O-site F complexed with O-site F in HfZrO4 (Pc) (polar orthorhombic phase, Hf and Zr in alternate (001) planes, charge +1, spin 1/2, on the O site with 1 Hf and 2 Zr at a mean 2.11 Å and the O site with 2 Hf and 1 Zr at a mean 2.11 Å, about C1 symmetry, nucleus: O with 2 Zr at 2.13 to 2.14 Å and 2 Hf at 2.13 to 2.28 Å, 2.13 Å from the atom with the most spin) was studied in r²SCAN on HSE06 geometries (remark: this charge is never the stable one; in a test radical the isotropic part was over 25% off the all-electron value), where its isotropic hyperfine parameter a for ¹⁷O equals -6.12 MHz and its ¹⁷O anisotropic HFCC A_aniso (A∥ = A_iso + 2A_aniso) equals -5.79 MHz.
Within DFT-r2SCAN, interstitial H (charge -1) in non-crystalline In-Zn oxide of metal composition In:Zn = 1:1 (remark: not checked against measurements; a learned potential made the glass; without the cell's charged background, about 0.2 eV higher per unit of positive charge; with the core hole its sign may differ; some sites may ionize in a larger cell; some sites aren't minima in HSE06; some sites include a lasting rearrangement of the glass; most sites probably have a lower form) is found to have a defect-induced change in the average initial-state 1s binding energy of the same oxygen atoms within 4 Å of the defect (mean across 29 sites) of -0.09 eV, an initial-state O 1s core-level shift (CLS) in binding energy, averaged over O within a 4 Å radius of the defect versus the same atoms in the pristine host, lowest among 29 defect sites of -0.20 eV and an initial-state ΔEB(O 1s) (mean for the defect's O neighbors within 4 Å, referenced to the same atoms in the defect-free cell, highest of 29 sites) of 0.11 eV.
wurtzite Zn0.67Mg0.33O with Se on 4.17% of the anion sites (stress-free, one quasi-random Zn32Mg16O46Se2 cell, uniform polarization reversal through the layered hexagonal structure) was studied in r²SCAN+rVV10 (remark: this method missed its lab check; real films switch at far lower fields), where its ideal coercive field from the steepest point of the switching energy profile, forward equals 12.2 MV/cm and its intrinsic coercive field for backward switching, from the steepest slope of the energy path equals 11.2 MV/cm.
Within DFT-r2SCAN, W at the coincidence interface of Ir(111) with N-terminated wurtzite AlN(000-1) (most stable interstitial site, one solute atom per 0.77 nm², matched at 4:3 surface cells, rotated by 30°, AlN strained by 1% and 1%) (remark: not checked against measurements; an idealized interface, with no sites tried inside the AlN) is found to have a segregation energy relative to a substitutional site in bulk Ir (negative = favorable segregation) of 0.41 eV.
interstitial H in amorphous In-Si-Zn oxide (In:Si:Zn = 3:1:2) (145-atom sample no. 3) was studied in HISS + transition-state theory with r²SCAN prefactors (remark: a learned potential made the glass; the activation energy is too high, to judge by measurements on In-Ga-Zn oxides), where its log10 of the effective defect diffusivity in cm²/s at 100 °C, Fermi level at the conduction band minimum, including trapping at charge -1 equals -17.7, its log10 of the effective defect diffusivity in cm²/s at 200 °C, Fermi level at the conduction band minimum, including trapping at charge -1 equals -14.3, its log10 of the effective defect diffusivity in cm²/s at 300 °C, Fermi level at the conduction band minimum, including trapping at charge -1 equals -12.1 and its log10 of the effective defect diffusivity in cm²/s at 400 °C, Fermi level at the conduction band minimum, including trapping at charge -1 equals -10.6.
Within DFT-PBEsol, ordered Ti-for-W substitution (1 per 16 W sites) in W (Im-3m) (neutral W15Ti cell of symmetry Pm-3m, in tension along [100], other stresses relaxed) is found to have a true tensile stress at 15% strain of 31.1 GPa, a true tensile stress at 17.5% strain of 30.9 GPa and a true tensile stress at 20% strain of 28.1 GPa.
An O atom (of a hydroxyl; neighbours Zn at 1.99 Å (which has 4 O), Zn at 2.00 Å (4 O), Zn at 2.08 Å (4 O); H at 0.977 Å; 0.98 Å from the defect) at interstitial H (charge +1; as a hydroxyl; nearest metals Zn at 2.5 Å, Zn at 2.5 Å, Zn at 2.5 Å, Zn at 2.6 Å and Zn at 2.7 Å) in amorphous In-Zn oxide (In:Zn = 1:5) (1 eV broadening, energy scale calibrated to ZnO's measured peak) was studied in LAK with a full core hole on r²SCAN geometries (remark: such values missed their lab check; a learned potential made the glass), where its O K-edge absorption onset at a cross section of 0.25 Mb equals 533.80 eV, its intensity-weighted mean energy of the O K-edge absorption (528–548 eV) equals 539.52 eV, its O K-edge XAS peak position (1st of 3 peaks) equals 536.9 eV, its hν at the 2nd of 3 O K-edge absorption maxima equals 539.1 eV and its O K-edge photoabsorption peak location (no. 3 of 3) equals 544.1 eV.
Within HSE06 ΔSCF on r²SCAN geometries, an O atom (neighbours Ga at 1.85 Å (which has 4 O), Zn at 1.93 Å (4 O), Zn at 2.03 Å (4 O)) in amorphous multicomponent oxide with In, Ga and Zn cations in a mole ratio of 1:3:6 (defect-free, quenched sample 8) (remark: not checked against measurements; a learned potential made the glass) is found to have an O 1s BE shift vs. mean O BE of the defect-free film of -0.18 eV.
Within DFT-r2SCAN, an excess nitrogen atom in a-Ta4N (mean over cells, at the most stable site) (remark: a learned potential made the glass) is found to have a d_min(N–host) of 2.10 Å and a number of host atoms coordinating N of 5.7.
Within DFT-r2SCAN, the chlorine-on-oxygen substitutional defect in amorphous indium-gallium-zinc oxide (In:Ga:Zn molar ratio of 4:2:3) (at an O site originally bonded to In at 2.05 Å, In at 2.10 Å, In at 2.11 Å) (remark: a learned potential made the glass; not checked against measurements; one site in one model; includes a lasting rearrangement of the glass) is found to have a Fermi level, counted upwards from the conduction band minimum, at which the ion takes two electrons and parts into a neutral O vacancy and a distant ion (charge +1) of 0.85 eV.
Ca on Al's site next to a vacancy of Al in wurtzite AlN (P63mc) (net spin 1 μB at charge -1 and 2 μB at charge -2, in a metastable form at charge -2) was studied in DD-r²SCAN (remark: the pair isn't bound at some charges), where its ΔQ (-1/-2) equals 2.15 amu^½ Å and its ΔR_max between charge states -1 and -2 equals 0.24 Å.
Ga-site Mn complexed with Ga-site Cd in hexagonal GaN (charge 0, spin 3/2, about Cs symmetry) was studied in PBEsol on HSE06 geometries, where its N↑ − N↓ summed over all Cd atoms equals 0.00 electrons, its N↑ − N↓ summed over all Ga atoms equals 0.14 electrons, its N↑ − N↓ summed over all Mn atoms equals 2.69 electrons and its N↑ − N↓ summed over all N atoms equals 0.17 electrons.
Within PBEsol ΔSCF on r²SCAN+rVV10 geometries, a surface Ir atom (bonded to 9 Ir, and to Zr of the adsorbate; level with the adsorbate-free surface's top heavy atom; one of 2 alike) beside intact adsorbed Zr(NEtMe)4 on bare Ir(111) (coverage 0.63 per nm²) (remark: its lab check passed, but had no case like this) is found to have an Ir 4f7/2 core-level binding energy (CLBE, Fermi-level reference, aligned to one measured peak) of 60.29 eV and an Ir 4f7/2 binding energy shift relative to the substrate peak of -0.52 eV.
the reaction CoO(EtCp)* → Co(EtCp)* + O* on Co(0001) was studied in harmonic transition-state theory on rev-vdW-DF2 (remark: this method missed its lab check on barriers), where its log10 of the rate constant of the forward reaction in s⁻¹ at 200 °C equals 8.1, its log10 of the rate constant of the forward reaction in s⁻¹ at 300 °C equals 9.0, its log10 of the rate constant of the forward reaction in s⁻¹ at 400 °C equals 9.6 and its log10(k_rev/s⁻¹) at 300 °C, per site at unit coverages equals 9.0.
the reaction SiH3F* → SiH2F* + H* on Si-terminated ZrSi2(021) (axes c < a < b) was studied in rev-vdW-DF2 (remark: not checked against measurements), where its reaction energy with each species adsorbed separately equals -1.14 eV.
Within HSE06 on r²SCAN geometries, a Zn atom (bonded to 4 O; 2.74 Å from the defect) at interstitial H (charge -1; as a hydroxyl; nearest metals Zn at 2.3 Å, Zn at 2.4 Å, Zn at 2.5 Å, Ga at 2.5 Å and Zn at 2.7 Å) in non-crystalline Ga-Zn oxide of metal composition Ga:Zn = 1:5 (remark: such values missed their lab check; a learned potential made the glass; metals trap two of the electrons, and in HSE06 such forms are almost never as stable as charge +1; includes a lasting rearrangement of the glass) is found to have a ⁶⁷Zn quadrupole coupling C_Q (eQV_zz/h) of 16.6 MHz.
Within RPBE//rev-vdW-DF2, the reaction RuCp2* → Ru(cyclo[CCHCHCHCH])(Cp)* + H* on Ru(0001) precovered with 7.5 CO per nm² (1.59 nm² cell) is found to have an ETS(covered) − ETS(clean), both relative to the gas phase of 0.95 eV.
Zr-site Ir in monoclinic ZrO2 (P21/c) (net spin 1 μB at charge -2 and 0 μB at charge -3) was studied in DD-r²SCAN (remark: one charge is never the lowest (negative U)), where its ΔQ (-2/-3) equals 2.63 amu^½ Å and its ΔR_max between charge states -2 and -3 equals 0.14 Å.
Within LAK on r²SCAN geometries, an O atom (bonded to 4 In; 3.63 Å from the defect) at an O vacancy with one H 3.8 Å away (charge -1; as H on metal; the missing O was bonded to 3 In and 1 Zn; the metals nearest to the vacant site are Zn at 1.8 Å, In at 1.8 Å, In at 2.2 Å, Zn at 2.9 Å and In at 3.2 Å) in non-crystalline In-Zn oxide of metal composition In:Zn = 2:1 (remark: such values missed their lab check; a learned potential made the glass; it may ionize in a larger cell; metals trap two of the electrons, and in HSE06 such forms are almost never as stable as charge +1) is found to have a ¹⁷O NMR quadrupolar coupling parameter C_Q of -1.42 MHz.
The band of the symmetric C-H stretch of CH3 bonded to two Al (one mode per cell) at the reacting site after the step O-SiMe3* + Al2Me6 → O-Al2Me5* + SiMe4 (earlier: SiMe3(NMe2) binds at O-H and loses NMe2 as HNMe2) on α-cristobalite SiO2(101) surface with 4.9 single silanol groups per nm² (1.6 nm² cell) was studied in r²SCAN+rVV10 (remark: the product may have lower forms), where its average interatomic distance in the bonds that stretch equals 1.097 Å and its longitudinal interatomic force constant (Cartesian IFC) of the bond equals 29.8 eV/Å².
Within DFT-r2SCAN, Si-site La in NbSi2 (P6222) (remark: not checked against measurements) is found to have a defect formation energy of dissolved La, chemical potentials fixed by bulk La and bulk Si of 4.48 eV.
Within r²SCAN+rVV10, the etch step (*Ge)SiHCl2 → *GeH + SiCl2(g) (SiCl2 leaving) on (111) surface of germanium with every outermost atom terminated by a single hydrogen atom (1.25 nm² cell) (remark: this method missed its lab check on barriers) is found to have a forward barrier height ΔE‡ of 2.12 eV and an effective barrier (largest energy rise from an earlier to a later state along the pathway, including desorption) of 2.15 eV.
C-site Be in TiC (Fm-3m) was studied in PBEsol on r²SCAN geometries (remark: not checked against measurements), where its dissolution energy of Be with bulk Be and diamond as reference states equals 2.71 eV.
Within r²SCAN+rVV10//rev-vdW-DF2, the reaction cyclo[C(CHCH3)CHCHCHCH]* → cyclo[C(CHCH2)CHCHCHCH]* + H* on Al-terminated Ni2Al3(10-11) (remark: the same calculation in rev-vdW-DF2 missed its lab check) is found to have an Ea from the adsorbed reactant of 1.41 eV and a transition-state level on the energy profile, with the gas-phase reactant as zero of -1.67 eV.